Q: What does r²SCAN+U give for orthorhombic Cr2VO5 (space group Cmcm, no. 63)?
A: The largest atomic moment is 2.36 μB, the magnetisation is 0.94 T and the lead of parallel spins over the best other order is 5 meV per magnetic atom.

Task: estimate the DFT (r2SCAN) result for orthorhombic Ca2ZnSi3 (space group Fmmm, no. 69).
Answer: density 3.08 g/cm³, energy above competing phases -18 meV/atom, cohesive energy 3.77 eV/atom and states at Fermi level 0.34 per eV per atom